At the ωB97M-V/SMD//B3LYP-D4 with no outer waters level, the neutral complex [VOF(OH)(H2O)3] in water (spin-1/2, in a distorted octahedral environment) shows a Wiberg bond order from V to F of 0.47, a Wiberg bond order from V to oxo of 1.98, a Wiberg bond order from V to hydroxide of 0.62, a lowest Wiberg bond order from V to water of 0.10 and a highest Wiberg bond order from V to water of 0.31.